- Mg2BaGe2, (100) film, about 9 Å thick, with Al for the outermost Mg: vdW-DF3-opt2 work function 3.51 eV
- Sn3NiRu2Sc3, (10-10) film, about 13 Å thick (on the ordered crystal's own axes): DFT-LDA work function 4.17 eV
- AgPt, (10-11) film, about 9 Å thick ({20-21} on the underlying hexagonal axes), with Au for the outermost Ag: HSE06 hybrid DFT work function 5.01 eV
- VRu3 in Pm-3m, (111) surface, 13.0 Å film: vdW-DF-cx work function 4.93 eV